In3GaAlP5 in R3m, (11-20) surface, 8.1 Å film; LAK (remark: doubtful: it includes the strain energy of another functional's geometry); surface energy γ: 0.8 J/m^2
(0 1 0)-oriented ordered YGa0.5Al0.5N2 surface in Cm, monoclinic, 3.5-Å-thick slab; PBEsol; surface energy γ: 1.0 J/m^2
HfN in P63/mmc, (10-10) surface, 10.8 Å film; LDA (remark: doubtful: it includes the strain energy of another functional's geometry); surface energy γ: 2.6 J/m^2
(1 1 0)-oriented CaAl2C2 surface in P2/m, monoclinic, 7.5-Å-thick slab; PBE; surface energy γ: 0.5 J/m^2
antifluorite Mg2Sn in Fm-3m, (110) surface, 11.9 Å film; PBEsol; surface energy γ: 0.7 J/m^2
(1 0 0)-oriented In2GaNAs2 surface in Imm2, orthorhombic, 5.8-Å-thick slab; PBE+D4 (remark: doubtful: it includes the strain energy of another functional's geometry); surface energy γ: 0.7 J/m^2
ScAu3 in P63/mmc, (0001) surface, 9.6 Å film; r2SCAN (remark: doubtful: it includes the strain energy of another functional's geometry); surface energy γ: 1.2 J/m^2
(0 1 0)-oriented Ti2HfCN2 surface in Imm2, orthorhombic, 8.7-Å-thick slab; RPBE (remark: doubtful: it includes the strain energy of another functional's geometry); surface energy γ: 1.2 J/m^2
(1 0 0)-oriented TiPdSi2 surface in Pmn2_1, orthorhombic, 7.8-Å-thick slab; optB88-vdW (remark: doubtful: it includes the strain energy of another functional's geometry); surface energy γ: 1.2 J/m^2
Si2CGe in R3m, (11-20) surface, 7.0 Å film; PBEsol; surface energy γ: 1.2 J/m^2
Ge2Sb2Te5 (GST225) in Cm, monoclinic, (0 1 0) face, 9.0-Å-thick slab; PBE+rVV10L (remark: doubtful: it includes the strain energy of another functional's geometry); surface energy γ: 0.4 J/m^2
PtCuSn2 in Pnnm, (010) surface, 3.5 Å film; LDA (remark: doubtful: it includes the strain energy of another functional's geometry); surface energy γ: 1.0 J/m^2
(0 1 0)-oriented Cs2Rb surface in Fmmm, orthorhombic, 7.5-Å-thick slab; PBE (remark: doubtful: it includes the strain energy of another functional's geometry); surface energy γ: 0.1 J/m^2
(11-20)-oriented NiAs-type PtSn surface, 6.2-Å-thick slab; PBEsol; surface energy γ: 1.2 J/m^2
(1 1 0)-oriented L10 PdAu surface, 12.0-Å-thick slab; EAM (force field); surface energy γ: 1.3 J/m^2
TiGeSi in F222, (110) surface, 6.4 Å film; LDA (remark: doubtful: it includes the strain energy of another functional's geometry); surface energy γ: 1.8 J/m^2
(1 0 0)-oriented CaPd2Ge2 surface in I4/mmm, tetragonal, 4.4-Å-thick slab; LDA (remark: doubtful: it includes the strain energy of another functional's geometry); surface energy γ: 1.2 J/m^2
Ni3Sn2Sb2 in C2/m, (001) surface, 10.4 Å film; PBE; surface energy γ: 0.6 J/m^2
CaMgSi (calcium magnesium silicide) in Pnma, orthorhombic, (0 0 1) face, 16.5-Å-thick slab; PW91 (remark: doubtful: it includes the strain energy of another functional's geometry); surface energy γ: 0.9 J/m^2
VPtNi in C2/c, (001) surface, 6.4 Å film; PBEsol; surface energy γ: 2.3 J/m^2
(1 0 0)-oriented ordered Hf0.5Zr0.5C surface in P4/nmm, tetragonal, 8.2-Å-thick slab; PBE (remark: doubtful: it includes the strain energy of another functional's geometry); surface energy γ: 3.5 J/m^2
(1 0 0)-oriented In2GaAs3 surface in I-4m2, tetragonal, 6.3-Å-thick slab; PET-MAD-S 1.6 (machine-learned potential); surface energy γ: 0.6 J/m^2
(1 0 0)-oriented orthorhombic nickel monogermanide surface, 10.8-Å-thick slab; PBE; surface energy γ: 1.7 J/m^2
(10-10)-oriented CoAl2 surface in P-3m1, trigonal, 4.8-Å-thick slab; EAM (force field); surface energy γ: 2.1 J/m^2